RbAlPH (P6$_3$mc); PET-OMat-S (machine-learned potential); Voigt–Reuss–Hill shear modulus: 23.31 GPa; Young's modulus (Voigt–Reuss–Hill average): 57.29 GPa; second-order elastic constant C$_{11}$: 80.00 GPa; second-order elastic constant C$_{12}$: 29.03 GPa; second-order elastic constant C$_{13}$: 14.80 GPa; second-order elastic constant C$_{33}$: 51.53 GPa
VRh (Cmmm), (100)-plane biaxial strain: +3%; HISS; calculated band gap E$_g$: 0.0 eV
Pb$_2$GeSn (P$\bar{4}$m2); DFT-LDA (remark: without LO-TO splitting); highest phonon wavenumber at q = 0 (without LO–TO splitting): 177 cm-1
TiMo$_3$CN (Imm2); SevenNet-0 (machine-learned potential); Voigt–Reuss–Hill shear modulus: 95.60 GPa; Young's modulus (Voigt–Reuss–Hill average): 250.8 GPa; Poisson's ratio (Voigt–Reuss–Hill average): 0.312; isotropic aggregate V$_P$: 6.626 km/s; transverse sound velocity v$_t$ of the polycrystalline aggregate: 3.464 km/s; Debye temperature derived from elastic moduli: 496.2 K
HfMoGe (Pnma), (010)-plane biaxial strain: -0.5%; r2SCAN meta-GGA; a-axis lattice constant: 6.944 Å; b: 3.551 Å; unit-cell parameter c: 8.274 Å; ρ: 11.30 g/cc; avg. NN distance r$_{NN}$: 2.622 Å; shortest Mo–neighbor distance in the first coordination shell: 2.559 Å
CaCdGe (P4/nmm); r2SCAN meta-GGA; average volume per atom: 24 Å³/atom
TlNO$_3$ (R3m); rMS-RPBEl; calculated minimum direct energy gap: 3.314 eV
1T-NbTe$_2$; vdW-DF-cx; calculated band gap E$_g$: 0.0 eV [experimental value: NbTe2 (phase not stated): band gap 0 eV (metallic, no gap)]